Simulation summary

compound & space group & case & theory & conduction-band effective mass [m₀] \\
\hline
rhombohedral sulphur & R-3 & at 1 gigapascals & rev-vdW-DF2 & 0.69 \\
LiYbO$_2$ (lithium ytterbium oxide) & I4$_1$/amd & - & r2SCAN meta-GGA & 0.46 \\